Calculated properties

We ran r2SCAN+rVV10 on Sr2CrNbO6 (C2/m) (remark: not the ground state) and found that its largest spin moment on one atom is 2.482 μB.
We ran r2SCAN on EuH2C2O6 (Amm2, no. 38) and found that its largest spin moment on one atom is 5.902 μB.
We ran r2SCAN on Mn3Rh2Se8 (C2/m) (remark: not the ground state) and found that its largest spin moment on one atom is 4.461 μB.
When BaCF2MnO3 (P6_3/m, no. 176) is calculated with r2SCAN, the largest spin moment on one atom is 4.310 μB.
We ran PBEsol on a (11-20) slab of CrNaSe2 (R3m, no. 160) (7.4 Å film) and found that its largest spin moment on one atom is 2.980 μB.
We ran HSE12 on GaIrO6Sr2 (C2/m, no. 12) and found that its largest spin moment on one atom is 1.077 μB.
We ran HSE06 on the (10-10) surface of Cu2FeAlO4 (P-3m1) (4.9 Å film) and found that its largest spin moment on one atom is 4.018 μB.
We ran PBEsol on the (010) surface of Cs2K2OsO4 (C2/m) (9.6 Å film) and found that its largest spin moment on one atom is 1.016 μB.
When a (001) slab of Cs2MnSnTe4 (Fddd, no. 70) (12.7 Å film) is calculated with HISS, the largest spin moment on one atom is 4.596 μB.
We ran r2SCAN on the Co_{Cu} defect in infinite-layer CaCuO2 (1 in 8) and found that its largest spin moment on one atom is 2.095 μB.
When the v_{F}^{0} defect in F6SnSr (R-3, no. 148) (32-atom cell) is calculated with HSE06 (remark: doubtful: differences from other cells or methods may come from unequal k-meshes, smearings or other settings), the largest spin moment on one atom is 0.167 μB.
When a sheet of WMoVSe6 (Cm) (2 layers) is calculated with HSE06+D3(BJ), the largest spin moment on one atom is 1.247 μB.
When a (001) slab of Ni4O5Zn (Immm, no. 71) (21.9 Å film) is calculated with HSEsol (remark: not the ground state), the largest spin moment on one atom is 1.752 μB.
When a (010) slab of FeGeMn (Pmmn, no. 59) (3.8 Å film) is calculated with HSE06, the largest spin moment on one atom is 4.253 μB.
When a (100) slab of tetragonal CoO6Sr2W (5.5 Å film) is calculated with r2SCAN (remark: not the ground state), the largest spin moment on one atom is 2.376 μB.
When Mg6O8VZn (P4/mmm, no. 123) is calculated with r2SCAN, the largest spin moment on one atom is 2.365 μB.
When dolomite-type B2MnO6Sn is calculated with mTASK, the largest spin moment on one atom is 4.720 μB.
We ran EV93 on the (001) surface of MnGeO3 (C2/c) (5.2 Å film) (remark: not the ground state) and found that its largest spin moment on one atom is 4.468 μB.
When Y2MnSnO6 (R3) is calculated with optB88-vdW, the largest spin moment on one atom is 4.489 μB.
When EuLiO2 (Pnma, no. 62) is calculated with HSE06, the largest spin moment on one atom is 5.943 μB.
When a (100)-cut slab of Sc3SeSi (about 15 Å thick (on the ordered crystal's own axes), with Fe for the outermost Sc) is calculated with HISS, the largest spin moment on one atom is 2.632 μB.
When melilite-type Ge2MnOS6Sr2 is calculated with r2SCAN (remark: not the ground state), the largest spin moment on one atom is 4.336 μB.
When a (001)-cut slab of CeClTe (about 8 Å thick) is calculated with LDA, the largest spin moment on one atom is 0.955 μB.
When the (101) surface of Tl2MnCl2Br4 (I4/mmm) (11.4 Å film) is calculated with HSE06, the largest spin moment on one atom is 3.394 μB.